First-principles data

| Compound | Case | Method | Remark | Result |
|---|---|---|---|---|
| SiH3SiH2SiH2 adsorbed on CsCl-type RuSi(110), Ru/Si termination, Si precoverage 14.4 nm⁻² | A = 0.97 nm² | rev-vdW-DF2 | the surface itself rearranges | shortest adsorbate-surface Si-Si bond length 2.36 Å; internal Si-H bond length of the adsorbate 1.50 Å; r(Si–Si) within the adsorbate 2.35 Å |
| SiH3SiHSiH3/WSi2(112) adsorption system (tetragonal phase, Si-terminated, 14.5 Si/nm² preadsorbed) | A = 1.24 nm² | rev-vdW-DF2 | an adsorbed state may be short-lived; the search may have missed a lower arrangement of the layer | shortest adsorbate-surface Si-Si bond length 2.35 Å; largest Si-H bond length inside the adsorbate 1.50 Å; maximum Si-Si bond length within the adsorbate 2.36 Å |